Simulation summary

Calculations on the (10-10) surface plane of GdPdTl (P-62m, #189) (d_slab = 20.0 Å) with HISS yield a magnetic moment of 2.47 μB/atom. With DFT (LDA), we obtain for Ba₂CuSi₂O₇ (P-42₁m, #113) a magnetic moment of 0.01 μB/atom. Calculations on the (11-20) surface plane of RuNi (P3m1, #156) (d_slab = 5.3 Å) with DFT-r2SCAN yield a magnetic moment of 0.89 μB/atom. Calculations on MnO (P42/mmc) with WC yield a magnetic moment of 1.80 μB/atom. With DFT-HSE06, we obtain for FeIrMnGa (F-43m, #216) a magnetic moment of 2.02 μB/atom. With DFT (LDA), we obtain for the (100) surface plane of CoNiCu (P4/nmm, #129) (d_slab = 4.9 Å) a magnetic moment of 0.75 μB/atom. Calculations on Mg4LaCePtCu (Amm2) with DFT-PBEsol yield a magnetic moment of 0.10 μB/atom. Calculations on a (100) slab of Co₂Ge (approximately 7 Å thick, with Ni on the outermost Co sites) with DFT-r2SCAN yield a magnetic moment of 0.67 μB/atom.